Computed values

Crystal & Space group & Case & Method & Result & expt. \\
\hline
Li13Ge5 (lithium germanide) & P-3m1 & - & r²SCAN & density of states within about 0.4 eV of the Fermi level 0.161 states/eV per atom & - \\
ordered Sn0.2Si0.8C & P3m1 & - & MACE-MPA-0 (machine-learned potential) & lowest optical phonon at the zone centre (negative if imaginary) 91.02 cm⁻¹ & - \\
MoC & Cmcm & - & r²SCAN & density 7.941 g/cm³; mean distance to the nearest neighbour 2.133 Å; lattice constant a 3.028 Å; lattice constant b 9.972 Å; lattice constant c 2.990 Å; mean distance from the C site to its 2 nearest neighbours 2.133 Å & MoC (hexagonal): density = 8.78 g/cm³ \\
wurtzite CdSe & P63mc & +1% uniaxial strain along [0001] & PET-OMat-S+D3(BJ) (machine-learned potential) & energy relative to the unstrained cell 0.523 meV/atom; uniaxial stress, positive in tension 0.583 GPa & - \\